According to hybrid DFT (HSE06), KInHf2N4 (R-3m) has a volume of 14 Å³ per atom.